When Cr4MgS8 (space group F-43m) is calculated with DFT-r2SCAN, the E_f is -0.99 eV per atom.
When C15 ScAl2 (space group Fd-3m) is calculated with DFT-r2SCAN, the E_f is -0.53 eV per atom. Experimentally, ScAl2 (Fd-3m) has a formation enthalpy of -141.6 kJ/mol (reaction calorimetry).
When La2GaAlO6 (space group R-3) is calculated with DFT-r2SCAN, the E_f is -3.29 eV per atom.
When AlGd3S6 (space group Cmc2_1) is calculated with DFT-r2SCAN, the E_f is -2.10 eV per atom.
When CdI8Na6 (space group Fm-3m) is calculated with DFT-HSE06, the E_f is -1.27 eV per atom.
We ran DFT-PBEsol on As2Ni2Sr (space group I4/mmm) and found that its E_f is -0.70 eV per atom.
We ran DFT-r2SCAN on HgZr2 (space group I4/mmm) and found that its E_f is -0.20 eV per atom.
When HfN3Sc2 (space group I4/mmm) is calculated with DFT-r2SCAN, the E_f is -2.16 eV per atom.
We ran DFT-HSE06 on AsCuGeSe (space group R3m) and found that its E_f is -0.22 eV per atom.
When O9Ti3Y2 (space group Pnma) is calculated with r2SCAN+rVV10, the E_f is -3.59 eV per atom.
We ran DFT-r2SCAN on MoN4Sc3 (space group I-43m) and found that its E_f is -1.81 eV per atom.
When Ta8Ir (space group I4/mmm) is calculated with optB86b-vdW, the E_f is -0.20 eV per atom.
When Ho5CuS4 (space group C2/m) is calculated with DFT-r2SCAN, the E_f is -1.85 eV per atom.
We ran r2SCAN+rVV10 on CuNaSe2 (space group Pnnm) and found that its E_f is -0.58 eV per atom.
We ran DFT-r2SCAN on SrCuP (space group P63/mmc) and found that its E_f is -0.96 eV per atom.
We ran DFT-r2SCAN on GaGdZn (space group P6_3/mmc) and found that its E_f is -0.61 eV per atom.
We ran DFT-r2SCAN on NZnZr3 (space group Cmcm) and found that its E_f is -1.01 eV per atom.
We ran r2SCAN+U on FeLaO6SnSr (space group P2_1) and found that its E_f is -2.69 eV per atom.
When Ni2Co(PO4)2 (space group P21) is calculated with r2SCAN+U, the E_f is -2.01 eV per atom.
We ran DFT-r2SCAN on AlZn2Zr2 (space group Cmmm) and found that its E_f is -0.43 eV per atom.
When Ge2Ti2W (space group P4/mbm) is calculated with DFT-r2SCAN, the E_f is -0.51 eV per atom.
When monoclinic disilver carbonate is calculated with r2SCAN+rVV10, the E_f is -0.87 eV per atom. When Ag2CO3 (P21/m) is measured, the formation enthalpy is -119.5 kcal/mol (298 K).
We ran DFT-r2SCAN on CuGaSTe (space group Cc) and found that its E_f is -0.49 eV per atom.
We ran DFT-r2SCAN on CoLaSi3 (space group I4mm) and found that its E_f is -0.61 eV per atom.